Simulation summary

formula; space group; theory; result
YScAu; Pnma; r2SCAN; "elastic constant C44 49.2 GPa; elastic constant C55 12.5 GPa; elastic constant C66 39.5 GPa"
C24H24B2O6; P-1; r2SCAN+rVV10; mean atomic volume 8.8 Å^3/atom
SrRh; Pnma; r2SCAN; "bare plasma frequency ωpl 1.94 eV; square root of the mean-square Fermi velocity 3.05 ×10⁵ m/s; ρλ 42.0 ×10⁻¹⁶ Ω m²; ωp,min 1.15 eV; maximum Drude plasma frequency 2.76 eV; best-axis ρλ 20.4 ×10⁻¹⁶ Ω m²"
Zr2CrAl3; P63/mmc, #194; r2SCAN; "spectral width of the hyperbolic regime 0.00 eV; mean imaginary part of the interband dielectric function from 800 to 2500 nm 29"
Na2PuSe3; C2/m, #12; r2SCAN+rVV10; "electron mass parallel to the a-axis 5.7 m_e; me* along b 17 m_e"
TiMn6Sn6; P6/mmm; r2SCAN; "mean atoms-in-molecules (AIM) basin volume for Ti 13.8 Å3; mean atoms-in-molecules (AIM) basin volume for Mn 13.6 Å3; mean atoms-in-molecules (AIM) basin volume for Sn 24.2 Å3"
BaSr4S5; Immm, #71; r2SCAN+rVV10; "mean atoms-in-molecules (AIM) basin volume for Ba 26.1 Å3; mean atoms-in-molecules (AIM) basin volume for Sr 19.2 Å3; mean atoms-in-molecules (AIM) basin volume for S 36.1 Å3"
C7H8N2O8; P-1, #2; r2SCAN+rVV10; electron band mass 6.50 m_e